| Crystal | Space group | System | Method | Remark | Result |
|---|---|---|---|---|---|
| PuIn2 | Cmmm | ε_biax = +0.75% in the (100) plane | optB86b-vdW | not the ground state | computed E_gap 0.0 eV |
| RuAu2O5 | I4mm | - | vdW-DF2 | - | V/N 17 Å3/atom |